nickel cobalt hafnium oxide (NiCo$_{2}$HfO$_{6}$) (R3, #146), (0001)-plane biaxial strain: +0.8% by HISS -> hole effective mass m$_{h}$* harmonically averaged over directions 5.732 m_0, highest spin magnetic moment among all atomic sites 1.748 μ_B